Simulation summary

| crystal | space group | method | remark | me* [m_0] |
|---|---|---|---|---|
| W2Mo2TeS3Se4 | Pm, no. 6 | revTPSS | doubtful | 0.67 |